Simulation summary

Crystal  Symmetry  System  Functional  Mean linear thermal expansion coefficient from 300 to 1600 K by molecular dynamics with a universal interatomic potential [×10⁻⁶ K⁻¹]
orthorhombic Ba2Ta2O7  No. 63  temperature: 1600  PET-MAD, by classical dynamics  16.2